According to PBE0-D4//rev-vdW-DF2, solid Al(iPr-guan)2Cl (4 formula units per primitive cell of the P21/c molecular crystal) (remark: the same calculation in rev-vdW-DF2 missed its lab check on differences between like compounds) has a static-lattice sublimation energy of 119.1 kJ/mol, a heat of sublimation at 298 K (approximated as static energy − 2RT) of 114.1 kJ/mol and a dispersion component (D4) of the static energy of sublimation of 131.0 kJ/mol. At the PBE0-D4//rev-vdW-DF2 level, solid Cu(C7H10F6NO)2 (C7H10F6NO has SMILES CNC(C)CC([O-])(C(F)(F)F)C(F)(F)F) (2 formula units per primitive cell of the P2/c molecular crystal) (remark: the same calculation in rev-vdW-DF2 missed its lab check on differences between like compounds) shows a static-lattice sublimation energy of 106.3 kJ/mol, a heat of sublimation at 298 K of 100.5 kJ/mol and a dispersion component (D4) of the static energy of sublimation of 96.3 kJ/mol. At the rev-vdW-DF2 level, solid Cu2(C6H8)(hfac)2 (C6H8 has SMILES C=CC#CCC) (molecular crystal, space group Aea2, 4 formula units per primitive cell, an ordered model of a disordered crystal) (remark: this method missed its lab check on differences between like compounds; this functional's sublimation energies depend on the pseudopotentials) shows a static-lattice sublimation energy of 139.2 kJ/mol, a heat of sublimation at 298 K (approximated as static energy − 2RT) of 134.2 kJ/mol, an energy required to separate the crystal into isolated molecules frozen at their crystal geometry of 149.4 kJ/mol and a monomer relaxation energy E(optimized) − E(crystal geometry) of -10.3 kJ/mol. At the r²SCAN+rVV10//rev-vdW-DF2 level, solid Hf(C17H33N2Si2)(Me) (C17H33N2Si2 has SMILES CC(C)(C)[N-][Si](C)(C)c1cc[c-]([Si](C)(C)[N-]C(C)(C)C)c1) (molecular crystal, space group P21/c, Z = 4 in the primitive cell, hypothetical structure based on the Zr analogue) (remark: the same calculation in rev-vdW-DF2 missed its lab check on differences between like compounds) shows a static-lattice sublimation energy of 124.9 kJ/mol and a heat of sublimation at 298 K (approximated as static energy − 2RT) of 119.9 kJ/mol. According to PBE0-D4//rev-vdW-DF2, solid Au(C9H18N2)(hmds) (C9H18N2 has SMILES CC(C)N1[C-]=[N+](C(C)C)CC1) (2 formula units per primitive cell of the C2/c molecular crystal) (remark: the same calculation in rev-vdW-DF2 missed its lab check on differences between like compounds) has a static-lattice sublimation energy of 131.4 kJ/mol, a heat of sublimation at 298 K (approximated as static energy − 2RT) of 126.5 kJ/mol and a dispersion component (D4) of the static energy of sublimation of 136.7 kJ/mol. According to r²SCAN-D4//rev-vdW-DF2, solid Ru(cod)(C6H4F2) (C6H4F2 has SMILES Fc1ccc(F)cc1) (molecules packed in space group P212121, Z(primitive) = 4) (remark: the same calculation in rev-vdW-DF2 missed its lab check on differences between like compounds) has a static-lattice sublimation energy of 95.6 kJ/mol, a heat of sublimation at 298 K (approximated as static energy − 2RT) of 90.7 kJ/mol and a dispersion component (D4) of the static energy of sublimation of 60.9 kJ/mol. According to r²SCAN-D4//rev-vdW-DF2, solid Ru(C5Me5)(CO)2Cl (4 formula units per primitive cell of the P21/c molecular crystal) (remark: the same calculation in rev-vdW-DF2 missed its lab check on differences between like compounds) has a static-lattice sublimation energy of 107.8 kJ/mol, a heat of sublimation at 298 K (approximated as static energy − 2RT) of 102.8 kJ/mol and a dispersion component (D4) of the static energy of sublimation of 55.4 kJ/mol. At the rev-vdW-DF2 level, the sublimation reaction 2 WOCl4(s) → W2Cl8O2(g) (chain structure, space group I4, 1 formula unit per primitive cell) (remark: this method missed its lab check on differences between like compounds; this functional's sublimation energies depend on the pseudopotentials) shows a static-lattice sublimation energy of 181.9 kJ/mol and a heat of sublimation at 298 K of 176.9 kJ/mol. At the r²SCAN-D4//rev-vdW-DF2 level, solid Al(iPr-amd)2Cl (molecular crystal, space group C2/c, 2 formula units per primitive cell, hypothetical packing copied from the Ga analogue) (remark: the same calculation in rev-vdW-DF2 missed its lab check on differences between like compounds) shows a static-lattice sublimation energy of 125.8 kJ/mol, a heat of sublimation at 298 K (approximated as static energy − 2RT) of 120.8 kJ/mol and a dispersion component (D4) of the static energy of sublimation of 80.6 kJ/mol. According to PBE0-D4//rev-vdW-DF2, solid C9H27B3N6 (SMILES CN(C)B1N(C)B(N(C)C)N(C)B(N(C)C)N1C) (2 formula units per primitive cell of the P-1 molecular crystal) (remark: the same calculation in rev-vdW-DF2 missed its lab check on differences between like compounds) has a static-lattice sublimation energy of 96.5 kJ/mol, a heat of sublimation at 298 K (approximated as static energy − 2RT) of 91.5 kJ/mol and a dispersion component (D4) of the static energy of sublimation of 112.6 kJ/mol. At the rev-vdW-DF2 level, solid Sn(C5H11)2Cl2 (C5H11 has SMILES [CH2-]CCCC) (molecular crystal, space group P212121, 4 formula units per primitive cell, an ordered model of a disordered crystal) (remark: this method missed its lab check on differences between like compounds; this functional's sublimation energies depend on the pseudopotentials) shows a static-lattice sublimation energy of 127.5 kJ/mol, a heat of sublimation at 298 K (approximated as static energy − 2RT) of 122.6 kJ/mol, an energy required to separate the crystal into isolated molecules frozen at their crystal geometry of 165.3 kJ/mol and a monomer relaxation energy E(optimized) − E(crystal geometry) of -37.8 kJ/mol. At the PBE0-D4//rev-vdW-DF2 level, the sublimation In2(dmae)2(Me)4(s) → In2(dmae)2(Me)4(g) (molecular crystal, space group Pccn, 4 formula units per primitive cell) (remark: the same calculation in rev-vdW-DF2 missed its lab check on differences between like compounds) shows a static-lattice sublimation energy of 107.8 kJ/mol, a heat of sublimation at 298 K (approximated as static energy − 2RT) of 102.9 kJ/mol and a dispersion component (D4) of the static energy of sublimation of 115.8 kJ/mol. According to PBE0-D4//rev-vdW-DF2, the sublimation 1/3 Cu3(C5H4F3N2)3(s) → CuC5F3H4N2(g) (C5H4F3N2 has SMILES Cc1cc(C(F)(F)F)n[n-]1) (molecular crystal, space group Cc, 2 formula units per primitive cell) (remark: the same calculation in rev-vdW-DF2 missed its lab check on differences between like compounds) has a static-lattice sublimation energy of 322.3 kJ/mol and a heat of sublimation at 298 K (approximated as static energy − 2RT) of 317.3 kJ/mol. At the PBE0-D4//rev-vdW-DF2 level, solid Ir(C13H19)(cod) (C13H19 has SMILES C=C(C)[CH-]C1=CCC2CC1C2(C)C) (molecules packed in space group P21, Z(primitive) = 4) (remark: the same calculation in rev-vdW-DF2 missed its lab check on differences between like compounds) shows a static-lattice sublimation energy of 107.1 kJ/mol, a heat of sublimation at 298 K (approximated as static energy − 2RT) of 102.1 kJ/mol and a dispersion component (D4) of the static energy of sublimation of 127.9 kJ/mol. At the PBE0-D4//rev-vdW-DF2 level, bulk solid Mn(CO)4(NO) (2 formula units per primitive cell of the C2/c molecular crystal) (remark: the same calculation in rev-vdW-DF2 missed its lab check on differences between like compounds; the crystal's bond lengths may be wrong, to judge by measurements) shows a static-lattice sublimation energy of 61.8 kJ/mol, a heat of sublimation at 298 K of 57.0 kJ/mol and a dispersion component (D4) of the static energy of sublimation of 66.3 kJ/mol. According to PBE0-D4//rev-vdW-DF2, solid Ti(C11H20N3)(iPr-guan)(NMe2)2 (C11H20N3 has SMILES CC(C)(C)n1ccn(C(C)(C)C)c1=[N-]) (molecular crystal, space group P212121, 4 formula units per primitive cell) (remark: the same calculation in rev-vdW-DF2 missed its lab check on differences between like compounds) has a static-lattice sublimation energy of 118.4 kJ/mol, a heat of sublimation at 298 K (approximated as static energy − 2RT) of 113.4 kJ/mol and a dispersion component (D4) of the static energy of sublimation of 142.3 kJ/mol.